Calculated properties

## orthorhombic ordered In₀.₂₅Al₀.₇₅As (space group No. 38)
DFT-r2SCAN results
volume per atom: 24.2 Å3/atom

## ZrTaN2 (space group C2/m)
DFT-r2SCAN results
density of states within about 0.4 eV of the Fermi energy: 0.325 states/eV per atom

## AgAlSeS (space group I212121), 1 + 1 superlattice
DFT-PBEsol results
mean interatomic distance between sulfur and its 4 nearest neighbouring atoms: 2.390 Å

## InSbSeTe₂, isolated sheet, two layers, parallel, Te over Te
PBE+D3(BJ) results
remark: doubtful
electron affinity χ: 5.19 eV

## CdHgZn2Se2Te2 (space group Pc), 2 + 2 superlattice
DFT-PBEsol results
mean interatomic distance between mercury and its 4 nearest neighbouring atoms: 2.695 Å
mean interatomic distance between cadmium and its 4 nearest neighbouring atoms: 2.678 Å

## PtSe2, sheet, two layers, turned 180°, Se over a deeper Se
r²SCAN+rVV10 results
remark: doubtful
ionization potential: 5.39 eV

## orthorhombic Cd₂MgZnTe₄ (space group No. 17), 2 + 2 superlattice
DFT-PBEsol results
electron band mass: 0.09 m_e

## tetragonal TiGaAl₂Sb₄ (space group No. 115)
DFT-r2SCAN results
remark: doubtful
density of states within about 0.4 eV of the Fermi energy: 0.239 states/eV per atom
degree of spin polarisation around EF: 94.61 %

## tetragonal Sr₂Ca₂As₂O (space group No. 139), 1 + 1 superlattice
MACE-MPA-0+D3(BJ) (machine-learned potential) results
G_VRH: 33.13 GPa
E_VRH: 82.96 GPa
elastic stiffness coefficient c11: 123.2 GPa
elastic stiffness coefficient c12: 20.15 GPa
elastic stiffness coefficient c13: 30.67 GPa
elastic stiffness coefficient c33: 94.29 GPa

## trigonal AgPd (space group No. 156), 4 + 4 superlattice
DFT (LDA) results
remark: doubtful
density of states within about 0.4 eV of the Fermi energy: 0.888 states/eV per atom

## MoSSe, isolated sheet
PBE+D3(BJ) results
calculated minimum direct band gap: 1.660 eV

## Zn2Cd2S2TeSe (space group Fmm2), 1 + 1 superlattice
Stillinger-Weber (force field) results
G_VRH: 32.96 GPa
E_VRH: 84.73 GPa
maximum zone-centre phonon frequency ω_max of the modelled cell: 420.3 cm-1
Poisson's ratio (Voigt–Reuss–Hill average): 0.285
longitudinal sound speed in the polycrystalline material: 4.604 km/s
transverse elastic wave velocity in the polycrystal: 2.523 km/s

## cubic ThBi₃ (space group No. 221)
PET-OMat-S (machine-learned potential) results
bulk elastic modulus: 59 GPa

## GeSb₂STe₃, isolated sheet
LDA (VWN) results
calculated electronic band gap: 0.18 eV

## SnSb₂Se₂Te₂, isolated sheet
DFT (LDA) results
remark: doubtful: it includes the strain energy of another functional's geometry
E_form: -0.18 eV atom⁻¹

## Ga2NAs (space group Pmn21)
DFT-PBEsol results
density of states within about 0.4 eV of the Fermi energy: 0.095 states/eV per atom